DFT results

With hybrid DFT (HSE06), we obtain for the FrLiMgTe$_{2}$ (100) surface [I-4m2] (11.5 Å film) a ⟨d$_{NN}$⟩ of 2.956 angstrom, a vertical distance between the film's topmost and bottommost nuclei of 9.747 angstrom and a minimum atomic pair distance r$_{min}$ of 2.610 angstrom.
Calculations on a (100) slab of Pb3SSeTe [No. 12] (19.5 Å film) with hybrid DFT (HSE06) yield a ⟨d$_{NN}$⟩ of 2.914 angstrom, a vertical distance between the film's topmost and bottommost nuclei of 18.43 angstrom and a minimum atomic pair distance r$_{min}$ of 2.644 angstrom.